{"formula": "Al2BaSi2", "sg": "Cmcm", "case": "r2SCAN structure, axes a < c < b", "xc": "PBEsol", "ρλ along the a axis at constant λ [×10⁻¹⁶ Ω m²]": 37.2, "b-axis ρ₀λ figure of merit in the constant-mean-free-path approximation [×10⁻¹⁶ Ω m²]": 49.8, "resistivity–mean free path product for transport along c, constant-λ approximation [×10⁻¹⁶ Ω m²]": 58.2, "ρλ product (constant mean free path, from the direction-averaged conductivity) [×10⁻¹⁶ Ω m²]": 46.8}
{"formula": "Au", "case": "r2SCAN structure", "xc": "PBEsol", "product of bulk resistivity and electron mean free path, ρ₀λ, for constant mean free path [×10⁻¹⁶ Ω m²]": 8.54}
{"formula": "Y2Rh3Ge", "sg": "R-3m", "case": "r2SCAN structure", "xc": "r2SCAN + SOC", "ρλ along the a axis at constant λ [×10⁻¹⁶ Ω m²]": 20.3, "resistivity–mean free path product for transport along c, constant-λ approximation [×10⁻¹⁶ Ω m²]": 8.17, "ρλ product (constant mean free path, from the direction-averaged conductivity) [×10⁻¹⁶ Ω m²]": 13.6}
{"formula": "Al2Pd", "sg": "Fm-3m", "xc": "LAK", "remark": "not checked against measurements", "product of bulk resistivity and electron mean free path, ρ₀λ, for constant mean free path [×10⁻¹⁶ Ω m²]": 7.85}